Simulation summary

According to r2SCAN, LaRh3BAs (Cmcm) has a ρλ product along the least favorable axis of 33.2 ×10⁻¹⁶ Ω m².